- W3Mo3Ni2 (P4mm): DFT-HSE06 average DOS within approximately ±0.2 eV of the Fermi level 0.629 states/eV per atom
- Ag3SF2 (Immm, orthorhombic): DFT-HSE06 average DOS within approximately ±0.2 eV of the Fermi level 0.191 states/eV per atom